Calculated properties

| Crystal | System | Functional | Remark | Result |
|---|---|---|---|---|
| clean W(110) surface | SiH2I2 adsorbed on a full inhibitor layer of butanethiol (bound by BuSH → C4H9* + S* + ½ H2; 2.7 per nm²), less one molecule per cell,, lateral cell area: 1.48 nm² | transition-state theory on optB88-vdW//r2SCAN+rVV10 | not checked against measurements; with estimated vibrations | Arrhenius E_des for intact molecular desorption at 400 °C 2.69 eV; log10 of the rate coefficient for molecular desorption in s⁻¹ at 250 °C -8.7; log10 of the rate coefficient for molecular desorption in s⁻¹ at 400 °C -2.9; log10 of the rate coefficient for molecular desorption in s⁻¹ at 550 °C 0.8 |
| bare Ru(0001) | TiCl4 adsorbed, 1.01 nm² cell | transition-state theory on optB88-vdW//r2SCAN+rVV10 | not checked against measurements | Arrhenius E_des for intact molecular desorption at 250 °C 2.79 eV; log10 of the rate coefficient for molecular desorption in s⁻¹ at 150 °C -16.0; log10 of the rate coefficient for molecular desorption in s⁻¹ at 250 °C -9.7; log10 of the rate coefficient for molecular desorption in s⁻¹ at 350 °C -5.4; log10 of the rate coefficient for molecular desorption in s⁻¹ at 450 °C -2.3 |
| amorphous SiO2 with 4.1 OH per nm² | (ethylcyclopentadienyl)(pyrrolyl)ruthenium adsorbed on a full inhibitor layer of acetic acid (bound by AcOH + OH* → C2H3O2* + H2O; 3.4 per nm²), less one molecule per cell,, 1.45 nm² cell | transition-state theory on HSE06-D3(BJ)//r2SCAN+rVV10 | not checked against measurements; one patch of a glass that a learned potential made; the slab has a lower form; with estimated vibrations | Arrhenius E_des for intact molecular desorption at 250 °C 1.03 eV; log10 of the rate coefficient for molecular desorption in s⁻¹ at 150 °C 5.7; log10 of the rate coefficient for molecular desorption in s⁻¹ at 250 °C 8.1; log10 of the rate coefficient for molecular desorption in s⁻¹ at 350 °C 9.6 |
| clean Cu(111) surface | tetrakis(dimethylamido)hafnium adsorbed on a full inhibitor layer of 1,3-dimethylimidazol-2-ylidene (bound by IMe → C5H7N2* + ½ H2; 3.4 per nm²), lateral cell area: 1.48 nm² | transition-state theory on r2SCAN+rVV10 | not checked against measurements; with estimated vibrations | Arrhenius E_des for intact molecular desorption at 250 °C 0.65 eV; log10 of the pre-exponential for desorption of the adsorbed molecule without reaction, in s⁻¹, at 250 °C 19.1; log10 of the rate coefficient for molecular desorption in s⁻¹ at 150 °C 11.3; log10 of the rate coefficient for molecular desorption in s⁻¹ at 250 °C 12.8 |
| amorphous MoO₃ surface bearing 4.1 OH groups per square nanometer, a model of the native oxide on Mo metal | 3-hexyne adsorbed, lateral cell area: 1.46 nm² | transition-state theory on optB88-vdW//r2SCAN+rVV10 | not checked against measurements; one patch of a glass that a learned potential made | Arrhenius E_des for intact molecular desorption at 250 °C 0.60 eV; log10 of the rate coefficient for molecular desorption in s⁻¹ at 150 °C 9.6; log10 of the rate coefficient for molecular desorption in s⁻¹ at 250 °C 11.0; log10 of the rate coefficient for molecular desorption in s⁻¹ at 350 °C 11.9; log10 of the rate coefficient for molecular desorption in s⁻¹ at 450 °C 12.6 |
| a-Al₂O₃ with an OH site density of 7.2 sites/nm² | SiH2Cl2 adsorbed, lateral cell area: 1.11 nm² | transition-state theory on HSE06-D3(BJ)//r2SCAN+rVV10 | not checked against measurements; includes a surface proton's move; one patch of a glass that a learned potential made; the slab has a lower form | Arrhenius E_des for intact molecular desorption at 250 °C 1.09 eV; log10 of the rate coefficient for molecular desorption in s⁻¹ at 150 °C 4.4; log10 of the rate coefficient for molecular desorption in s⁻¹ at 250 °C 7.0; log10 of the rate coefficient for molecular desorption in s⁻¹ at 350 °C 8.6; log10 of the rate coefficient for molecular desorption in s⁻¹ at 450 °C 9.8 |
| hydroxylated m-ZrO₂(1̄11) with 4.5 bridging OH/nm² | HfCl4 adsorbed, lateral cell area: 1.33 nm² | transition-state theory on rev-vdW-DF2//r2SCAN+rVV10 | not checked against measurements; includes a rearrangement of the surface | Arrhenius E_des for intact molecular desorption at 250 °C 2.84 eV; log10 of the rate coefficient for molecular desorption in s⁻¹ at 150 °C -16.5; log10 of the rate coefficient for molecular desorption in s⁻¹ at 250 °C -10.0; log10 of the rate coefficient for molecular desorption in s⁻¹ at 350 °C -5.6; log10 of the rate coefficient for molecular desorption in s⁻¹ at 450 °C -2.5 |
| a-HfO₂ with an OH site density of 6.7 sites/nm² | HfCl4 adsorbed on a full inhibitor layer of ethanol (bound by EtOH + OH* → C2H5O* + H2O; 5.9 per nm²), less one molecule per cell,, lateral cell area: 1.19 nm² | transition-state theory on optB88-vdW//r2SCAN+rVV10 | not checked against measurements; it binds more strongly between the inhibitors; one patch of a glass that a learned potential made; rates may be too high at low temperature; with estimated vibrations | Arrhenius E_des for intact molecular desorption at 250 °C 0.66 eV; log10 of the rate coefficient for molecular desorption in s⁻¹ at 150 °C 8.6; log10 of the rate coefficient for molecular desorption in s⁻¹ at 250 °C 10.1; log10 of the rate coefficient for molecular desorption in s⁻¹ at 350 °C 11.1 |
| a-Si₃N₄ surface bearing 4.3 NH₂ groups and 4.3 NH groups per nm² | (tert-butylimido)tris(dimethylamido)tantalum adsorbed, lateral cell area: 1.16 nm² | transition-state theory on HSE06-D3(BJ)//r2SCAN+rVV10 | not checked against measurements; crowded by its periodic images; one patch of a glass that a learned potential made; the slab has a lower form | Arrhenius E_des for intact molecular desorption at 250 °C 1.19 eV; log10 of the rate coefficient for molecular desorption in s⁻¹ at 150 °C 5.1; log10 of the rate coefficient for molecular desorption in s⁻¹ at 250 °C 7.9; log10 of the rate coefficient for molecular desorption in s⁻¹ at 350 °C 9.7; log10 of the rate coefficient for molecular desorption in s⁻¹ at 450 °C 11.0 |
| a-TiO₂ with an OH site density of 4.1 sites/nm² | bis(ethylcyclopentadienyl)ruthenium adsorbed on a full inhibitor layer of aniline (bound by aniline + OH* → C6H6N* + H2O; 2.7 per nm²), less one molecule per cell,, lateral cell area: 1.46 nm² | transition-state theory on rev-vdW-DF2//r2SCAN+rVV10 | not checked against measurements; one patch of a glass that a learned potential made; with estimated vibrations | Arrhenius E_des for intact molecular desorption at 250 °C 0.89 eV; log10 of the rate coefficient for molecular desorption in s⁻¹ at 150 °C 7.6; log10 of the rate coefficient for molecular desorption in s⁻¹ at 250 °C 9.6; log10 of the rate coefficient for molecular desorption in s⁻¹ at 350 °C 11.0 |
| a-WO₃ with 4.1 OH/nm² (W native oxide model) | (cyclopentadienyl)trimethoxohafnium adsorbed, lateral cell area: 1.46 nm² | transition-state theory on r2SCAN+rVV10 | not checked against measurements; a structure isn't fully relaxed; one patch of a glass that a learned potential made; the adsorbed molecule has a nearly broken bond | Arrhenius E_des for intact molecular desorption at 250 °C 1.89 eV; log10 of the pre-exponential for desorption of the adsorbed molecule without reaction, in s⁻¹, at 250 °C 22.8; log10 of the rate coefficient for molecular desorption in s⁻¹ at 150 °C 0.3; log10 of the rate coefficient for molecular desorption in s⁻¹ at 250 °C 4.6; log10 of the rate coefficient for molecular desorption in s⁻¹ at 350 °C 7.5; log10 of the rate coefficient for molecular desorption in s⁻¹ at 450 °C 9.6 |
| clean Mo(110) surface | tetrakis(dimethylamido)hafnium adsorbed on a full inhibitor layer of acetic acid (bound by AcOH → C2H3O* + O* + ½ H2; 3.9 per nm²), less one molecule per cell,, lateral cell area: 1.54 nm² | transition-state theory on rev-vdW-DF2//r2SCAN+rVV10 | not checked against measurements; with estimated vibrations | Arrhenius E_des for intact molecular desorption at 250 °C 1.38 eV; log10 of the rate coefficient for molecular desorption in s⁻¹ at 150 °C 6.6; log10 of the rate coefficient for molecular desorption in s⁻¹ at 250 °C 9.8; log10 of the rate coefficient for molecular desorption in s⁻¹ at 350 °C 11.9 |
| TiN (100), bare | bis(tert-butylimido)bis(dimethylamido)molybdenum adsorbed on a full inhibitor layer of acetic acid (bound by AcOH → C2H3O2* + ½ H2; 5.6 per nm²), less one molecule per cell,, lateral cell area: 1.78 nm² | transition-state theory on r2SCAN+rVV10 | not checked against measurements; with estimated vibrations | Arrhenius E_des for intact molecular desorption at 250 °C 1.02 eV; log10 of the pre-exponential for desorption of the adsorbed molecule without reaction, in s⁻¹, at 250 °C 19.7; log10 of the rate coefficient for molecular desorption in s⁻¹ at 150 °C 7.5; log10 of the rate coefficient for molecular desorption in s⁻¹ at 250 °C 9.8; log10 of the rate coefficient for molecular desorption in s⁻¹ at 350 °C 11.4 |